Calculated properties

According to HSE06, pseudobrookite-type aluminium titanate (under uniaxial strain of -2% in the [001] direction) has a computed bandgap of 4.70 eV.
According to HSE06, monoclinic Cd<sub>2</sub>CaCs<sub>2</sub>Te<sub>4</sub> in C2/m, no. 12 has a computed bandgap of 2.36 eV.
At the r2SCAN+rVV10 level, Ti2N2Se in P-3m1 (on the lattice of Zr2N2Se) shows a computed bandgap of 0.00 eV.
According to HISS, A15 AuNb<sub>3</sub> (ε<sub>biax</sub> = +1.5% in the (111) plane) has a computed bandgap of 0.00 eV. As measured, unstrained AuNb3 (A15, Pm-3n) has a band gap of 0 eV (a metal, no gap).
According to rMS-RPBEl, tetragonal VTaHf<sub>2</sub>C<sub>4</sub> in I4/mmm, no. 139 has a computed bandgap of 0.00 eV.
According to HSE06, hexagonal potassium hydride in P6<sub>3</sub>/mmc, no. 194 has a computed bandgap of 4.15 eV.
According to HSE06+D3(BJ), rhombohedral WSTe in R3m, no. 160 (ε<sub>biax</sub> = +1% in the (0001) plane) has a computed bandgap of 0.73 eV.
At the HISS level, tetragonal Ru<sub>2</sub>LaGeAs in I4mm, no. 107 shows a computed bandgap of 0.00 eV.